Simulation summary

Compound & Symmetry & System & Functional & Remark & Result & lab value \\
\hline
(10-10) SiAl2 surface & No. 164 & thickness t = 17.2 Å & PW91 & - & work function 4.21 eV & - \\
(101) RuNi surface & No. 123 & thickness t = 6.4 Å & GGA-PBEsol & doubtful: it includes the strain energy of another functional's geometry & surface energy per unit area 2.37 J/m^2 & - \\
TiO2 & - & (110) film, about 12 Å thick, with S for the outermost O & r²SCAN & - & work function 5.02 eV & - \\
TaSiC2 & No. 156 & neutral vacant Si site (site 1 of 2), supercell of 32 atoms & GGA-PBE & - & average outward displacement of the defect's nearest neighbors 0.218 Å; maximum host-atom displacement Δr_max 0.265 Å & - \\
TiTaTe4 & No. 164 & neutral Ta on the Te site (next to 3 Ta), supercell of 24 atoms & vdW-DF-C09 & - & density of states N(E) averaged over approximately EF ± 0.4 eV 0.575 states/eV per atom & - \\
Hg4Te3Se & No. 215 & - & PBE+D4 & - & cell volume per atom 34.2 Å^3/atom & - \\
HfSSe & No. 10 & free-standing 2D crystal, 3-layer-thick film & PBE0@PBE & - & calculated Eg 1.92 eV & - \\
Sb4S3Se3 & No. 26 & free-standing 2D crystal, 2-layer-thick film & rev-vdW-DF2 & doubtful & electron affinity (EA) 4.66 eV & - \\
BiSb5Te6 & No. 156 & Sn replacing Sb (site 3 of 5), 1 in every 15 substituted & PBE+D3(BJ) & doubtful & substitutional energy -0.19 eV & - \\
NbCo3 & P63/mmc & Ti substituting for Nb, 1 in 6 & GGA-PBE & doubtful & c-axis lattice parameter 4.164 Å; volumetric strain based on volume per atom 0.521 % & - \\
(100) HfZrSe4 surface & No. 119 & thickness t = 10.5 Å & PET-OMat-S (machine-learned potential) & - & surface energy per unit area 0.16 J/m^2 & - \\
Si4Ge3C & No. 156 & - & GFN1-xTB (tight binding) & doubtful: the cell and its end members may not have kept one structure & energy of mixing ΔE_mix (reference states: SiC and SiGe, both in space group P63mc) 171.2 meV/atom & - \\
HfTiO4 & No. 11 & neutral vacant Hf site, supercell of 24 atoms & r²SCAN & - & average outward displacement of the defect's nearest neighbors 0.182 Å; maximum host-atom displacement Δr_max 0.611 Å & - \\
TaWCN & No. 25 & - & PET-OMAD-S (machine-learned potential) & - & ΔHf -0.63 eV per atom & - \\
α-cristobalite SiO2 & P41212 & (100) surface, 7.6 Å film & revTPSS & doubtful: it includes the strain energy of another functional's geometry & surface energy per unit area 0.49 J/m^2 & SiO2 (phase not stated): mean surface energy = 0.287 J/m² (surface free energy in vacuo) \\
(110) K2HgO2 surface & No. 139 & thickness t = 8.3 Å & GGA-PBE & doubtful: it includes the strain energy of another functional's geometry & surface energy per unit area 0.14 J/m^2 & - \\